Calculated properties

At the r2SCAN+rVV10 level, the (011) face of potassium phosphide KP (P212121) (outermost layer K, subsurface K and K, from the bulk band edges) shows an electron affinity of 0.48 eV.

According to r2SCAN meta-GGA, a neutral vacant Cu site in ε-Cu3Sn (Pmmn) (Wyckoff position 4e at (0.25, 0.5, 0.66), Cu-rich limit) has a unrelaxed formation energy of 0.45 eV and a change of net moment of 0.0 μB.

At the r2SCAN with HSE06 band edges level, substitutional Li on the Ca site in calcium indium oxide CaIn2O4 (Fd-3m) (remark: further charges may be stable) shows an emission width at 300 K (electron capture at charge 0) of 0.61 eV.

According to r2SCAN+U, the (011) face of sodium iron fluoride NaFeF3 (Cmcm) (outermost layer F, subsurface F and F, from the bulk band edges) has an electron affinity of 2.72 eV.